Calculated properties

| Formula | System | Theory | Remark | C 1s binding energy (referenced to the vacuum level of the adsorbate-free surface, calibrated to one measured line) [eV] |
|---|---|---|---|---|
| hydroxylated α-cristobalite SiO₂(101) (single silanols, 4.9 OH/nm²) | C atom (in a molecule with no bond to the surface; bonded to O and 2 C; one of 4 alike) of intact adsorbed Pd(acac)2, surface concentration Γ = 0.61 nm⁻² | r²SCAN ΔSCF on r²SCAN+rVV10 geometries | its lab check passed, but had no case like this | 292.65 |
| hydroxylated monoclinic HfO₂(1̄11) slab carrying 2.3 terminal OH groups, 2.3 bridging OH groups and 2.3 H₂O molecules per square nanometer of surface | C atom (in C4F5; bonded to 2 C and F; C-C 1.33 to 1.43 Å, C-F 1.36 Å) of reacted hexafluorobutadiene (split into F (on Hf) and C4F5 (on O)), surface concentration Γ = 0.76 nm⁻² | HSE06 ΔSCF on r²SCAN+rVV10 geometries | its lab check passed, but had no case like this; other products may be lower | 292.38 |